| crystal | space group | functional | volume per atom [Å3/atom] |
|---|---|---|---|
| Rb2CaSnBr6 | P4/mmm | DFT (PBE) | 39.2 |